When a (01-12)-oriented surface of Mo6PbS8 Chevrel phase is calculated with DFT-r2SCAN, the E_surf is 0.51 J/m^2.